Calculated properties

Lu2ScAlO6 (C2/m), +3% uniaxial strain along [010]; DFT-r2SCAN; lowest ω$_{opt}$(Γ) (< 0 if imaginary) -45.29 cm-1; average electronic part of the relative permittivity 4.146; n$_{avg}$ (long-wavelength limit, mean over directions) 2.036
Au$_2$SnBi (R$\bar{3}$m); rMS-RPBEl; electronic DOS in a window of about ±0.2 eV centered on the Fermi energy 0.420 states/eV per atom; average Fermi velocity 10.63 10⁵ m/s
MnCu$_2$Ga (Fm$\bar{3}$m), starting from the Fm-3m structure; LDA+SOC; electronic DOS in a window of about ±0.2 eV centered on the Fermi energy 0.353 states/eV per atom; max. atomic spin moment m$_s$ 3.328 μ_B; maximum absolute local orbital moment 0.006 μ_B
CeTeF (P6$_3$/mmc); SevenNet-l3i5 (machine-learned potential); formation energy -2.55 eV per atom
Ba3SrFe2Se9 (P3m1), at 3 GPa; WC (remark: not the ground state); electronic DOS in a window of about ±0.4 eV centered on the Fermi energy 0.741 states/eV per atom; spin polarisation of the electronic states near the Fermi level 0.21 %; max. atomic spin moment m$_s$ 2.713 μ_B
Sn$_8$S$_4$SeTe$_3$ (C2/m); DFT-r2SCAN; average volume per atom 27.6 A^3/atom
Nb$_9$AsO$_{25}$ (P4/n), +3% uniaxial deformation along [110], cell otherwise fixed; DFT-r2SCAN; computed lowest direct bandgap 2.707 eV
FeSi2 (Cmce), -3% biaxial strain in the (100) plane; DFT-HSE06 (remark: doubtful: two programs disagree under PBEsol); CBM effective mass 4.97 m0